Computed values

| Compound | Space group | Theory | Calculated energy difference ΔE_g between the smallest direct and fundamental band gaps in TASK [eV] |
|---|---|---|---|
| TiSn2O6 (titanium tin oxide) | P42/mnm | TASK | 0.00 |
| Ag4AsPS6 | Cm | TASK | 0.00 |
| InZnMg3AsSe4 | R3m | TASK | 0.00 |
| InAgSiSe4 | I-4 | TASK | 0.23 |
| ZnBe3Te4 | I-43m | TASK | 0.00 |
| ZnLiBS3 | Cc | TASK | 0.03 |
| Ga4CdAs4S | R3m | TASK | 0.00 |
| Y3AsN4 | R3m | TASK | 0.81 |
| AgBaTeF | P4/nmm | TASK | 0.00 |
| BeAlAsTe | P63mc | TASK | 0.39 |
| HfSn2S4 | Pbam | TASK | 0.00 |
| LaGaN2 (lanthanum gallium nitride) | I-42d | TASK | 0.21 |
| InGaAl2S4 | I422 | TASK | 0.01 |
| SiBCP | R3m | TASK | 2.01 |
| Pt3As2Se9 | P31m | TASK | 0.00 |
| B1 baria | - | TASK | 0.00 |